First-principles data

[Meep, on r²SCAN+rVV10 with the gap of HSE06] CuHg₂AlTe₄ [Pmn2₁]: 365 nm extinction ratio as a wire-grid polarizer = 23.4 dB, wire-grid transmittance T at λ = 365 nm = 68 %
[Meep, on r²SCAN with the gap of HSE06] Ba₂V₃O₉ [P2₁]: 365 nm extinction ratio as a wire-grid polarizer = 0.0 dB, wire-grid transmittance T at λ = 365 nm = 96 %
[Meep, on PBEsol] HfAu [Pm3̄m], gap: HSE06, wavelength: 365, period: 100, width: 30, height: 150: 365 nm extinction ratio as a wire-grid polarizer = 18.9 dB, wire-grid transmittance T at λ = 365 nm = 67 %
[Meep, on r²SCAN+rVV10 with the gap of HSE06] In3GaSb4 [I-42m]: 365 nm extinction ratio as a wire-grid polarizer = 37.2 dB, wire-grid transmittance T at λ = 365 nm = 60 %
[Meep, on r²SCAN] Ta5GeSi2 [I4/mcm]: 365 nm extinction ratio as a wire-grid polarizer = 31.0 dB, wire-grid transmittance T at λ = 365 nm = 65 %
[Meep, on r²SCAN] Sc₂Zr₃Ge₄ [P2₁/c]: 365 nm extinction ratio as a wire-grid polarizer = 29.8 dB, wire-grid transmittance T at λ = 365 nm = 65 %
[Meep, on r²SCAN+rVV10] Sc3AsTe2 [R-3m]: 365 nm extinction ratio as a wire-grid polarizer = 21.2 dB, wire-grid transmittance T at λ = 365 nm = 68 %
[Meep, on r²SCAN+rVV10] CaPd6Sn4 [P-6m2]: 365 nm extinction ratio as a wire-grid polarizer = 21.2 dB, wire-grid transmittance T at λ = 365 nm = 64 %
[Meep, on r²SCAN+U with the gap of HSE06] Sm₂MnTiO₆ [P2₁/c]: 365 nm extinction ratio as a wire-grid polarizer = 2.7 dB, wire-grid transmittance T at λ = 365 nm = 91 %
[Meep, on r²SCAN] TmNi₃Ga₂ [P6/mmm]: 365 nm extinction ratio as a wire-grid polarizer = 24.7 dB, wire-grid transmittance T at λ = 365 nm = 65 %
[Meep, on r²SCAN with the gap of HSE06] KCdSb [P4/nmm]: 365 nm extinction ratio as a wire-grid polarizer = 28.2 dB, wire-grid transmittance T at λ = 365 nm = 65 %
[Meep, on r²SCAN] Sc₃TaZn₃ [R3m]: 365 nm extinction ratio as a wire-grid polarizer = 23.6 dB, wire-grid transmittance T at λ = 365 nm = 65 %